DFT results

* In3Se2S in Cm, sheet, 1 layer: PBE+D3(BJ) ionization potential 6.09 eV
* GaPO4 in C2221, (110) surface, 9.7 Å film: HSE06@PBE ionization potential 9.41 eV
* HfSnS4 (hafnium tin sulfide) in No. 74, (110) facet, thickness t = 10.4 Å: LDA ionization potential 6.34 eV
* rocksalt ClCs(001), thickness t = 10.6 Å: GGA-PBE ionization potential 5.77 eV [experiment: ClCs (Pm-3m): ionisation energy = 7.71 eV (photoelectric threshold)]
* GeMgO6Si2 in No. 146, 2D sheet, 2-layer: rev-vdW-DF2 (remark: doubtful) ionization potential 3.61 eV
* CuPt-ordered Ga2PAs in R3m, (11-20) surface, 7.8 Å film: r²SCAN ionization potential 5.43 eV
* Cd3S2Se(110) in No. 36, thickness t = 12.6 Å: LDA ionization potential 6.05 eV
* HgZnSSe in P3m1, (11-20) surface, 10.1 Å film: r2SCAN+D4 ionization potential 5.74 eV